[DFT (r2SCAN)] Pd₄BaAs₃ (P4/mmm): ε2^inter(0.5 eV) = 56, ε2^inter(0.75 eV) = 41, ε2^inter(1 eV) = 26, ε2^inter(1.25 eV) = 15, ε2^inter(1.5 eV) = 21, ε2^inter(2 eV) = 12
[r2SCAN+rVV10] AgTe2Se4 (P-1): silver 4d density of states at the Fermi energy per eV per silver atom = 0.14, tellurium 5s density of states at the Fermi energy per eV per tellurium atom = 0.025, tellurium 5p density of states at the Fermi energy per eV per tellurium atom = 0.49, selenium 4p density of states at the Fermi energy per eV per selenium atom = 0.32
[r2SCAN+U] MoSrRbF₆ (Imma): mean Bader charge on rubidium atoms = 0.93 e, mean Bader charge on strontium atoms = 1.73 e, mean Bader charge on molybdenum atoms = 2.15 e, mean Bader charge on fluorine atoms = -0.80 e
[DFT (r2SCAN)] pyrite-type PdAs₂ (remark: metallic, and in good metals electrons carry most of the heat): carrier thermal conductivity at room temperature according to the Wiedemann–Franz law = 29 W m-1 K-1, bulk-to-shear modulus ratio = 1.88, compressional wave velocity = 5.19 km/s, vt = 2.90 km/s, average speed of sound = 3.23 km/s, characteristic Debye temperature Θ = 365 K, lower limit of lattice thermal conductivity = 0.88 W m-1 K-1
[r2SCAN + spin-orbit coupling] KOH·H₂O (P2₁/c): spin splitting of the valence band = 0.00 meV, coefficient α of the SOC-induced valence-band spin splitting = 0.00 eV Å, spin splitting ΔCB = 0.00 meV, linear spin-splitting coefficient of the conduction band = 0.00 eV Å
[r2SCAN+rVV10] Cs₂SbAs₂ (Fmmm), antimony-121 Mössbauer spectra: Sb IS vs. InSb = -0.74 mm/s, Mössbauer quadrupole coupling of antimony = 13.81 mm/s, main component Vzz of the EFG tensor at Sb = -31.5 ×10²¹ V/m², EFG asymmetry parameter η at the Sb site = 0.51
[DFT (r2SCAN)] Zn₄Cu₄Y₃ (Immm): N(EF) = 0.74 per eV per atom
[DFT (r2SCAN)] GdPdP (P63/mmc): mean Bader charge on gadolinium atoms = 1.71 e, mean Bader charge on palladium atoms = -0.67 e, mean Bader charge on phosphorus atoms = -1.04 e
[DFT (r2SCAN)] Hf6Ni2N (C2/m): colour parameter L* = 77, a* value = 1, CIE 1976 b* coordinate = 5, CIELAB chroma = 5
[DFT (r2SCAN)] Ga₆Mn₂Ti₃ (Pmmn): main component Vzz of the EFG tensor at Mn = 4.17 ×10²¹ V/m², EFG asymmetry parameter η at the Mn site = 0.04, absolute value of the nuclear quadrupole coupling constant of manganese = 33.3 MHz, highest-frequency Mn NQR line = 9.98 MHz
[DFT (r2SCAN)] Rh₅La₂Ge₄ (Fmmm): ε2^inter(0.5 eV) = 80, ε2^inter(0.75 eV) = 47, ε2^inter(1 eV) = 29, ε2^inter(1.25 eV) = 19, ε2^inter(1.5 eV) = 13, ε2^inter(2 eV) = 15
[DFT (r2SCAN)] Zn₃Rh₄Ge (R3̄m): Rh 4d PDOS per atom integrated over occupied states = 8.6, Rh 4d-band center vs. EF (occupied states) = -2.42 eV, Zn 3d PDOS per atom integrated over occupied states = 10, Zn 3d-band center vs. EF (occupied states) = -7.07 eV, Ge 4s PDOS per atom integrated over occupied states = 1.4, Ge 4s-band center vs. EF (occupied states) = -9.81 eV
[r2SCAN+rVV10 shifted to the HSE06 gap] ZnAg₂I₄ (Pmn2₁): threshold energy for direct absorption of 1 per micrometer = 3.28 eV, calculated absorption threshold measured from the band-gap energy = 0.08 eV, threshold energy for direct absorption of 10 per micrometer = 4.29 eV, linear absorption coefficient (direct transitions, 589 nm) = 0.00 per μm, photovoltaic efficiency limit of a 0.5 μm film from direct optical transitions = 2.4 %
[r2SCAN+rVV10] C20H14N2O (P-1): mean atoms-in-molecules (AIM) basin volume for C = 10.8 Å^3, mean atoms-in-molecules (AIM) basin volume for H = 6.7 Å^3, mean atoms-in-molecules (AIM) basin volume for O = 18.0 Å^3, mean atoms-in-molecules (AIM) basin volume for N = 12.4 Å^3
[DFT (r2SCAN)] Cu₁₅Ni (P6̄m2): absorption cross section per particle volume (C_abs/V) for a small sphere immersed in water, 400 to 700 nm = 21 μm²/μm³, absorption cross section per particle volume (C_abs/V) for a small sphere immersed in water, 700 to 1350 nm = 3.4 μm²/μm³
[r2SCAN+U] VSnBaF₆ (P1): band gap pressure coefficient = 11.3 meV/GPa, calculated V(dE_g/dV) = -0.39 eV, calculated logarithmic volume derivative of the minimum direct bandgap = 0.02 eV, volume dependence of the magnetic moment, ∂ln m/∂ln V = 0.01, bulk modulus (K) = 34.4 GPa